First-principles data

r²SCAN+rVV10 gives a freestanding (001)-oriented ZrO2 thin film 6 cation layers thick, cut from the ferroelectric orthorhombic Pca2_1 phase (polar axis c, with 2 × (OH⁻ added on the positive face and H⁺ added on the negative face) per 27 Å² cell, faces named by its polarization as cut) (remark: not checked against measurements; the film left that phase as it relaxed, and what it became depends on the search) an interlayer separation Δz between cation planes 1 and 2 (plane 1 at the positive polar surface) of 2.638 angstrom, an interlayer separation Δz between cation planes 2 and 3 (plane 1 at the positive polar surface) of 2.623 angstrom, an interlayer separation Δz between cation planes 3 and 4 (plane 1 at the positive polar surface) of 2.626 angstrom, an interlayer separation Δz between cation planes 4 and 5 (plane 1 at the positive polar surface) of 2.624 angstrom and an interlayer separation Δz between cation planes 5 and 6 (plane 1 at the positive polar surface) of 2.638 angstrom.
r²SCAN+rVV10 predicts that a 5-atom Cu cluster on TiN(111), with a full layer of O in the places of the next N, and H on one O in three (no reaction with the surface) (remark: this method missed its lab check; an idealized termination; the flat form isn't level) has an energy of the heaped or upright form less the flat-lying form of -0.21 eV.
PBE0-D3(BJ)//ωB97X-D3(BJ) predicts that the gas-phase dissociative electron attachment e⁻ + HfCl(OEt) → HfCl + OEt⁻ (remark: not checked against measurements; the spin-orbit correction may lower a closed shell slightly too much) has a thermochemical threshold at 0 K of 3.70 eV.
rev-vdW-DF2//r²SCAN+rVV10 gives the reaction Hf(NMe2)4 → Hf(NMe2)3* + NMe2* (Hf(NMe2)4 = tetrakis(dimethylamido)hafnium) at a full inhibitor layer of (dimethylamino)trimethylsilane (bound by SiMe3(NMe2) + H* → SiC3H9* + C2H7N; 2.7 per nm²) on amorphous MoO3 with 4.1 OH per nm² (a model of molybdenum's native oxide) (1.46 nm² cell) (remark: not checked against measurements; a surface atom is drawn up, over an unknown barrier; one patch of a glass that a learned potential made) a ΔE_rxn (separated reactants → adsorbed products) of -0.36 eV.
ωB97M-V//ωB97X-D3(BJ) predicts that the gas-phase dissociative electron attachment e⁻ + Mo(NtBu)H → MoH + NtBu⁻ (remark: not checked against measurements) has a thermochemical threshold at 0 K of 3.70 eV.
r²SCAN with half a core hole predicts that an O atom (neighbours Zn at 1.94 Å (which has 4 O), Zn at 1.96 Å (4 O), In at 2.00 Å (4 O); 3.72 Å from the defect) at an O vacancy (charge 0; the missing O was bonded to 1 In, 1 Ga and 1 Zn; nearest metals Zn at 1.7 Å, In at 1.7 Å, Ga at 2.8 Å, In at 3.1 Å and Ga at 3.3 Å) in a-InGaZnO4 (low density, 5.24 g/cc) (smeared by 1 eV, energy axis anchored to the peak position measured for ZnO) (remark: not checked against measurements; a learned potential made the glass) has an oxygen K-edge photoabsorption cross section at peak 1 of 2 of 1.19 Mb and an O K-edge XAS intensity at the top of peak 2 of 2 (as a cross section) of 0.81 Mb.
HSE06-D3(BJ)//r²SCAN+rVV10 gives the etch step (*O)3Si(SH) + H2O(g) → (*O)3Si(OH) + H2S(g) (H2O replacing SH) on OH-terminated SiO2(101) (α-cristobalite, single silanols, 4.9 OH nm⁻²) (cell area 1.63 nm²) an E_LUMO − E_vac of the slab (after the step, any gaseous product desorbed) of -1.45 eV.
DD-RSH-CAM predicts that the point defect Sb_Ti in rutile titanium dioxide (remark: this method missed its lab check) has an ε(0/+) − Ev of 3.37 eV and an Ec − ε(0/+) of 0.71 eV.
ωB97M-V//ωB97X-D3(BJ) gives the gas-phase dissociative electron attachment e⁻ + Mo(MeCp)(CO)(NO) → Mo(MeCp)(NO)⁻ + CO (remark: not checked against measurements; far from the other functionals; the double hybrid and the other functionals disagree) a thermochemical threshold at 0 K of 0.67 eV.
a mean-field microkinetic model on optB88-vdW//rev-vdW-DF2 (worse than guessing on published processes) gives the TaSi2 film grown by thermal ALD from sequential TaF5 and Si2H6 exposures, in that order, on Si-terminated TaSi2(10-12) (doses: 10 Pa for 2 s then 100 Pa for 10 s, with 5 s purges) (remark: this model missed its lab check; some by-products' volatility is assumed; saturation is unsure, as dense layers rebuild the surface; self-limited growth; the amount may depend on the film's assumed reach) a net Si deposition per ALD cycle at 300 °C of 23 atoms/nm², a net Ta deposition per ALD cycle at 300 °C of 12 atoms/nm², a net Si deposition per ALD cycle at 400 °C of 20 atoms/nm² and a net Ta deposition per ALD cycle at 400 °C of 10 atoms/nm².
ωB97M-V//ωB97X-D3(BJ) gives gaseous Si(SH)4 (name: tetrakis(sulfanyl)silane) a S(3p) character of the attached electron's orbital at the anion's equilibrium geometry of 45 %, a Si(3s) character of the attached electron's orbital at the anion's equilibrium geometry of 25 %, a Si(3p) character of the attached electron's orbital at the anion's equilibrium geometry of 24 %, a weight of the relaxed anion's excess-electron orbital outside the span of the occupied free-atom shells of 6 % and an excess-electron orbital RMS radius (optimised anion) of 2.4 angstrom.
LDA on rescaled PBEsol geometries gives the (4 4 -1)-oriented surface of ruthenium aluminide [#221] (unreconstructed stepped surface with (110) terraces, edge termination favoured by PBEsol at midpoint chemical potentials, minimum coordination number 7 (on Al), Al-enriched by 0.5 atoms per period vs. bulk and terraces) (remark: not checked against measurements) a surface energy per unit area (chemical potentials midway between the pure elements' limits) of 2.63 J/m².
r²SCAN+rVV10 predicts that pseudomorphic Cu on TiN(111), with a full layer of O in the places of the next N (remark: this method missed its lab check on wetting; an idealized termination) has a wetting energy per atom for monolayer 1 (relative to unstrained bulk metal, negative if wetting is favorable) of 1.48 eV, a ΔE per atom for adding monolayer 2 from unstrained bulk metal of 0.01 eV, a ΔE per atom for adding monolayer 3 from unstrained bulk metal of 0.39 eV, a change in surface energy on adding the first monolayer, relative to the bulk metal of 3.06 J/m² and an adsorption energy per atom of the first monolayer, free-atom reference (positive = exothermic) of 2.66 eV.
transition-state theory on r²SCAN+rVV10 gives the reaction Si-O + HF → Si-F + H-O of one molecule with one Si-O bond in amorphous SiOCN with 11 at.% H (Si40O40N18C10H14 model) (attack on one representative Si center with 2 O, 1 N and 1 C neighbors, breaking its 1.66 Å bond to the O that bridges 2 Si at 120°) (remark: not checked against measurements; the glass is a bond-switching model; the attacked bond doesn't fully break; no tunnelling or back reaction) a log10(A/s⁻¹) at 900 °C (ZPE term included in A) of 12.6.
RPBE//r²SCAN+rVV10 predicts that the removal of one surface atom as Ni(g) on S adsorbed on clean NiAl(110), coverage 17.3 nm⁻² (0.92 nm² supercell) (remark: not checked against measurements; a rebuilt layer, which a real surface needn't reach; an upper bound; r2SCAN+rVV10's magnetism here may be an artefact) has a lowest removal energy found among the sites, with any ligands supplied by the surface of 4.10 eV.
LAK on r²SCAN geometries gives an O atom (bonded to 1 In and 3 Zn at 1.98 to 2.15 Å) in In-Zn-O in the amorphous phase (In:Zn at. ratio 1:1) (quenched structure 2, no defects) (remark: such values missed their lab check; a learned potential made the glass) a nuclear quadrupole coupling constant C_Q of ¹⁷O of 1.85 MHz.
optB88-vdW//rev-vdW-DF2 gives *CH2CHN(CH2)CH2 → *CH2CHNCH2 + *CH2 on the Si-terminated (111) facet of NiSi2 (remark: the same calculation in rev-vdW-DF2 missed its lab check) an activation energy from the adsorbed reactant of 1.36 eV.
optB88-vdW//rev-vdW-DF2 predicts that *SiH2Cl → *SiHCl + *H on t-MoSi2(112) (tetragonal phase, Si-terminated) (remark: the same calculation in rev-vdW-DF2 missed its lab check; no saddle, as the path falls straight to the products) has a barrier along the proposed path, relative to the adsorbed reactant of 0.50 eV.
r²SCAN-D4//ωB97X-D3(BJ) predicts that the gas-phase ion-pair formation e⁻ + SiHFBr → SiFBr⁺ + H⁻ + e⁻ (remark: not checked against measurements) has a thermochemical threshold at 0 K of 11.03 eV.
ωB97M-V//ωB97X-D3(BJ) predicts that the gas-phase dissociative electron attachment e⁻ + Y(vinyl)Cl2 → Y(vinyl)Cl + Cl⁻ (remark: not checked against measurements) has a thermochemical threshold at 0 K of 1.83 eV.
DD-PBE0 on HSE06 geometries predicts that Fe on Si's site in Si2N2O [Cmc21] (charge +1, spin 3/2, about C1 symmetry, nucleus: N with 2 Si at 1.76 to 1.77 Å and 1 Fe at 1.79 Å, 1.79 Å from the atom with the most spin) (remark: the ground state is unsure) has a ¹⁴N Fermi contact hyperfine constant of 0.80 MHz, a nitrogen-14 anisotropic hyperfine parameter (A∥ − a)/2 of -7.02 MHz, a ¹⁴N quadrupole coupling constant e²qQ/h of 3.51 MHz and a ∫(ρ↑ − ρ↓) dV over the atom's Voronoi cell of -0.313 electrons.
PBEsol predicts that indium phosphide [#216] (uniaxial strain ⊥ (111), zero transverse strain) has a true stress σ at a tensile strain of 16.1% of 11.9 GPa, a true stress σ at a tensile strain of 18% of 11.8 GPa and a true stress σ at a tensile strain of 21% of 10.5 GPa.
r²SCAN on r²SCAN+rVV10 geometries gives a Cl atom (bonded to Hf of the surface) of reacted Si2Cl6 (split into Cl4Si2 (on Hf and O) and 2 × Cl (on Hf)) on pristine (-111) facet of m-HfO2 (adsorbed at an areal density of 0.76/nm²) (remark: other products may be lower) a Cl Bader charge (ground state) of -0.71 e, a Bader charge on Cl in the core-hole state, including the charge of the hole of 0.04 e and a Bader electrons gained by the adsorbate upon core-hole creation (overestimates the charge transfer) of 0.21.
r²SCAN+rVV10//rev-vdW-DF2 gives the reaction CH3C* → CH2C* + H* on Si-terminated Mo5Si3(110) (remark: not checked against measurements) a reaction energy for separately adsorbed reactants and products of -0.02 eV.
r²SCAN gives an O atom (bonded to 2 Ga and 2 Zn; to 1 Ga and 3 Zn without the defect; 2.69 Å from the defect) at an O vacancy holding two H (charge 0; as two H on metals; the missing O was bonded to 2 Ga and 1 Zn; nearest metals Ga at 1.9 Å, Zn at 1.9 Å, Ga at 2.2 Å, Ga at 2.8 Å and In at 3.6 Å) in amorphous mixed oxide of indium, gallium and zinc in the atomic proportions 2:1:1 (remark: such values missed their lab check; a learned potential made the glass; includes a lasting rearrangement of the glass; the sign means little, as η is near 1) a nuclear quadrupole coupling constant C_Q of ¹⁷O of -2.28 MHz and a quadrupolar asymmetry parameter ηQ of 0.90.
rev-vdW-DF2//r²SCAN+rVV10 predicts that the reaction Hf* + 4 F* + 2 Si(CH3)3(OCH3)(g) → Hf vacancy + HfF2(OCH3)2(g) + 2 SiF(CH3)3(g) at a top Hf atom (originally bonded to already come out onto the surface, 6.3 Å from its site, and has 6 F) on fluorinated (-111)-oriented slab of monoclinic HfO2 with 18.3 × 10¹⁴ fluorine atoms per cm² (restructured surface, 1.31 nm² supercell) (remark: r2SCAN+rVV10 missed its lab check on which materials etch; the surface has many rebuilt forms, and lower ones may exist; the surface is metastable, as it has a lower form) has an overall energy of reaction per atom etched of 1.99 eV.
r²SCAN+rVV10 predicts that one iridium atom on an unsupported, defect-free monolayer of 1T-PtSe2 (as adsorbed) has a net atomic charge of Ir from Bader analysis of 0.18 e, a m_Hirshfeld(Ir) of 0.50 Bohr magnetons, a total spin magnetic moment of 1 Bohr magnetons, a shortest Ir-Se distance of 2.36 angstrom and a shortest Ir-Pt distance of 2.62 angstrom.
transition-state theory on r²SCAN+rVV10 predicts that the reaction N-H* + Hf(OtBu)4 → N-Hf(OtBu)3* + tBuOH (Hf(OtBu)4 = tetrakis(tert-butoxo)hafnium) at a full inhibitor layer of acetic acid (bound by AcOH + NH2* → C2H3O2* + NH3; 4.3 per nm²), less one molecule per cell, on amorphous Si3N4, surface groups: 4.3 NH2/nm² + 4.3 NH/nm² (1.16 nm² supercell, gas pressure 10 Pa) (remark: not checked against measurements; crowded by its periodic images; its edge-sharing tetrahedra may be unusually reactive; one patch of a glass that a learned potential made; the slab has a lower form; with estimated vibrations) has a log₁₀ of the net reaction rate per surface site (s⁻¹) at 150 °C, side reactions ignored of -19.5, a log₁₀ of the net reaction rate per surface site (s⁻¹) at 250 °C, side reactions ignored of -17.3 and a log₁₀ of the net reaction rate per surface site (s⁻¹) at 350 °C, side reactions ignored of -15.7.
HSE06+rVV10 on r²SCAN+rVV10 geometries gives one Y adatom on free-standing monolayer 1H-MoS2 with three vacant S columns around one ring (remark: not checked against measurements; leaving the opening costs more) a ΔE‡ for passage through the sheet, relative to the landing site of 2.92 eV.
LAK ΔSCF on r²SCAN geometries predicts that an In atom (with a share of the trapped electrons; neighbours O at 2.20, 2.20, 2.25 and 2.46 Å; nearest metal Zn at 2.85 Å; 3.07 Å from the defect) at interstitial H (charge -1; as a hydroxyl; nearest metals Zn at 2.3 Å, Zn at 2.4 Å, Zn at 2.4 Å, Zn at 2.5 Å and In at 2.8 Å) in In-Zn-O in the amorphous phase (In:Zn at. ratio 1:5) (remark: not checked against measurements; a learned potential made the glass; it may ionize in a larger cell; metals trap two of the electrons, and in HSE06 such forms are almost never as stable as charge +1; without the cell's charged background, about 0.2 eV higher per unit of positive charge) has an In 3d core-level binding energy shift relative to the In average in the defect-free film of -0.41 eV.
optB88-vdW//rev-vdW-DF2 gives the CH4* → CH3* + H* step on an Ir(111) surface pre-dosed with 7.8 CH3 per nm² (supercell area of 1.03 nm²) (remark: not checked against measurements) a reaction energy for separately adsorbed reactants and products of 1.28 eV.
ωB97M-V/SMD//B3LYP-D4 with no outer waters gives [Zr(O2)(OH)3(H2O)]⁻ in aqueous solution (roughly trigonal prismatic, singlet, ligand bound by 2 O; ligand, in any protonation state: peroxide) an IAO charge on Zr of 1.69 e, an IAO fragment charge of the O2 ligand of -1.17 e, a mean IAO charge of the hydroxo ligands of -0.55 e, an IAO-derived charge of the aquo ligand of 0.14 e and a max q_IAO(H) of 0.429 e.